When orthorhombic Ca4SiGeO8 (F222, #22) is calculated with GGA-PBEsol, the hole mass (harmonic mean over directions) is 1.677 m_e, the shear modulus (Hill average) is 44.15 GPa, the Young's modulus (Hill average) is 115.7 GPa, the highest zone-centre vibration of the computed cell is 885.9 cm⁻¹, the Poisson's ratio (Hill average) is 0.310 and the longitudinal speed of sound in a polycrystal is 6.822 km/s.